{"compound": "Sr2MgRh4Ge3", "space_group": "No. 115", "system": "Ge_Rh⁰ center (site 2 of 3), supercell size: 30 atoms, reference: pure elements", "method": "optPBE-vdW", "remark": "doubtful: it includes the strain energy of another functional's geometry", "formation energy [eV]": 1.92}
{"compound": "Sc3In2GaN6", "space_group": "No. 38", "system": "V_N⁰ center (site 1 of 6), supercell size: 24 atoms, reference: pure elements", "method": "PBEsol", "formation energy [eV]": 2.37}
{"compound": "double perovskite LiLa2SbO6", "system": "V_Li⁰ center, supercell size: 40 atoms, reference: pure elements", "method": "r²SCAN", "formation energy [eV]": 5.65}
{"compound": "Hf4Ti2CN5", "space_group": "No. 1", "system": "V_Hf⁰ center (site 2 of 4), supercell size: 24 atoms, reference: pure elements", "method": "r2SCAN+SOC", "remark": "doubtful: it includes the strain energy of another functional's geometry", "formation energy [eV]": 2.94}
{"compound": "TaCuAl6", "space_group": "No. 123", "system": "V_Al⁰ center (next to 8 Al and 4 Ta), supercell size: 32 atoms, reference: pure elements", "method": "MACE-MPA-0 (machine-learned potential)", "formation energy [eV]": 1.10}
{"compound": "Ag4Al5", "space_group": "No. 12", "system": "V_Ag⁰ center (next to 4 Ag and 8 Al), supercell of 27 atoms, under silver-rich conditions", "method": "r²SCAN", "formation energy [eV]": 0.66}
{"compound": "FrLiWO4", "space_group": "No. 82", "system": "Li_W⁰ center, supercell size: 28 atoms, reference: pure elements", "method": "LAK", "remark": "doubtful: it includes the strain energy of another functional's geometry", "formation energy [eV]": 13.89}
{"compound": "Zr2Ta3Si4", "space_group": "No. 14", "system": "V_Si⁰ center (next to 1 Si, 5 Ta and 3 Zr), supercell size: 36 atoms, reference: pure elements", "method": "SevenNet-l3i5 (machine-learned potential)", "formation energy [eV]": 2.60}
{"compound": "MgMnAu14", "space_group": "P4/mmm", "system": "neutral O interstitial, 32-atom cell, from the pure elements", "method": "r²SCAN", "remark": "doubtful: the cell's symmetry or starting geometry may have kept it from a lower structure", "formation energy [eV]": 1.12}
{"compound": "Zr2PbC MAX phase", "system": "V_C⁰ center, supercell size: 32 atoms, reference: pure elements", "method": "MACE-MPA-0 (machine-learned potential)", "formation energy [eV]": 2.92}
{"compound": "Zr2TiS6", "system": "V_S⁰ center (next to 2 Ti and 1 Zr) in a sheet, supercell size: 27 atoms, reference: pure elements", "method": "r²SCAN", "formation energy [eV]": 2.11}
{"compound": "Y2In5Sn", "space_group": "No. 55", "system": "In_Sn⁰ center, supercell size: 32 atoms, reference: pure elements", "method": "WC", "remark": "doubtful: it includes the strain energy of another functional's geometry", "formation energy [eV]": 0.11}
{"compound": "GaPO2S2", "space_group": "P1", "system": "neutral P-on-Ga antisite, 36-atom cell, from the pure elements", "method": "HSE06", "formation energy [eV]": 3.03}
{"compound": "sudovikovite (platinum diselenide)", "system": "N_i⁰ center, supercell of 27 atoms, under selenium-rich conditions", "method": "OFR2", "remark": "doubtful: it includes the strain energy of another functional's geometry", "formation energy [eV]": 2.81}
{"compound": "La3MoO6", "space_group": "No. 148", "system": "V_Mo⁰ center (site 1 of 2), supercell size: 40 atoms, reference: pure elements", "method": "AM05", "remark": "not the ground state; doubtful: it includes the strain energy of another functional's geometry", "formation energy [eV]": -0.66}
{"compound": "Ca2CoNiN2", "space_group": "No. 47", "system": "V_N⁰ center (next to 2 Co), supercell size: 24 atoms, reference: pure elements", "method": "PBEsol", "formation energy [eV]": 3.89}